With r2SCAN meta-GGA, we obtain for CuScSe3Sn (P2_1/m, No. 11) a bulk modulus of 43 GPa.